- SnF4(001), reaction Sn(OH)3* + F* + H2O(g) → Sn(OH)4* + HF(g) at a top Sn atom (originally bonded to 6 F), 1.65 nm² cell: r2SCAN+rVV10 (remark: not checked against measurements; a state is an ion pair, not a neutral adsorbed molecule) reaction energy ΔE for taking up the ligand 0.03 eV
- α-AlF3(01-12) with a single AlF3 ad-unit, reaction Al(OiPr)* + F* + iPrOH(g) → Al(OiPr)2* + HF(g) at the added Al atom (originally bonded to 5 F), 1.92 nm² supercell: RPBE//r2SCAN+rVV10 (remark: not checked against measurements) reaction energy ΔE for taking up the ligand 0.67 eV